Task: estimate the PBE result for In$_{2}$PtLa (Cmcm, no. 63).
Answer: net magnetic moment 0.00 μB/atom